- monoclinic Li2Y2NpS6 (C2/m): r²SCAN formation energy from the elements -2.0 eV atom⁻¹
- Zr8Fe3Cu (C222): r²SCAN formation energy from the elements 0.0 eV atom⁻¹
- monoclinic TiTaSe4 (C2/m): r²SCAN+rVV10 formation energy from the elements -1.1 eV atom⁻¹
- triclinic C21H15NO8 (P1): r²SCAN+rVV10 formation energy from the elements -0.4 eV atom⁻¹
- triclinic Re2SeS3 (P-1): r²SCAN+rVV10 formation energy from the elements -0.6 eV atom⁻¹
- Na3Ba3BiAs2 (P-62m): r²SCAN+rVV10 formation energy from the elements -1.0 eV atom⁻¹
- BaSr3Pd2O4F4 (P4mm): r²SCAN formation energy from the elements -2.8 eV atom⁻¹
- orthorhombic Sr2ZnNpS5 (Cmc21): r²SCAN formation energy from the elements -1.9 eV atom⁻¹
- orthorhombic Cs2ZnBr4 (Pnma): r²SCAN+rVV10 formation energy from the elements -1.7 eV atom⁻¹
- V3WMo4 (P4/mmm): r²SCAN formation energy from the elements -0.1 eV atom⁻¹
- tetragonal K4HfTe4 (P42/nmc): r²SCAN+rVV10 formation energy from the elements -1.2 eV atom⁻¹
- monoclinic Mg2NiTa2O8 (C2/c): r²SCAN+U formation energy from the elements -2.9 eV atom⁻¹
- monoclinic Ca3ZnGa3 (C2/m): r²SCAN formation energy from the elements -0.5 eV atom⁻¹
- tetragonal YMn2Al5 (I4/mmm): r²SCAN formation energy from the elements -0.3 eV atom⁻¹
- trigonal KLaHgBr6 (P-31c): r²SCAN+rVV10 formation energy from the elements -1.6 eV atom⁻¹
- Li2Fe(CO3)2 (P21/c): r²SCAN+U formation energy from the elements -1.8 eV atom⁻¹
- La2CuZn4Ge3 (P-4m2): r²SCAN formation energy from the elements -0.5 eV atom⁻¹
- Rb2La2PaS6 (C2/m): r²SCAN+rVV10 formation energy from the elements -2.1 eV atom⁻¹
- orthorhombic Ru3Al2B2 (Cmmm): r²SCAN formation energy from the elements -0.5 eV atom⁻¹
- orthorhombic URhGe2 (Immm): r²SCAN formation energy from the elements -0.6 eV atom⁻¹
- monoclinic Na3Rh2USe6 (C2/m): r²SCAN formation energy from the elements -1.1 eV atom⁻¹
- Y6Mg23Ru (Fm-3m): r²SCAN formation energy from the elements -0.1 eV atom⁻¹
- trigonal BaCoV2O8 (P-3): r²SCAN+U formation energy from the elements -2.2 eV atom⁻¹
- tetragonal Ca2MgCu4 (I4/mcm): r²SCAN formation energy from the elements 0.0 eV atom⁻¹